DFT results

HSE06 gives Ca_i in diamond cubic elemental silicon in Fd-3m (in its lowest form at each charge) (remark: the spin is unsure; it may have changed its form; a charge isn't stable at this strain) a charge transition level ε(+1/0) relative to the VBM at +2% biaxial strain in the (001) plane, most favorable defect orientation of 0.939 eV.